Computed values

## Ge1 Si1 (C2/m), (1 0 0) surface, film thickness: 12.8 Å, termination: H
PBEsol results
ionization potential (IP): 4.50 eV